Simulation summary

Calculations on MgZrTi in Cmcm with r²SCAN yield a number of electrons per f.u. not assigned to any atom of 0.12.
With r²SCAN, we obtain for Sr$_{8}$Al$_{7}$ in P2$_{1}$3 a number of electrons per f.u. not assigned to any atom of 0.06.